Crystal	System	Theory	Remark	Shortest C–C bond length [Å]	Longest C-C bond distance [Å]	C–Ru bond length [Å]	Perpendicular height above the outermost heavy atom of the adsorbate-free substrate [Å]
Ru(0001) surface with a 1/4 ML p(2×2) oxygen adlayer in hcp hollow sites	C atom (in C9H9O3Ru; bonded to 3 C and Ru; one of 2 alike) of the adsorbed product of the step Ru(dmbd)(CO)3 → C9H9O3Ru* + H* (Ru(dmbd)(CO)3 dissociates at a C-H bond of one of the diene's methyls; dmbd = 2,3-dimethylbutadiene), adsorbate coverage of 0.99 per nm²	r2SCAN+rVV10	the product may have lower forms	1.43	1.47	2.32	2.1